r2SCAN+rVV10 gives HfSnO (P3m1) (remark: without LO-TO splitting) a top optical phonon of 416 cm⁻¹.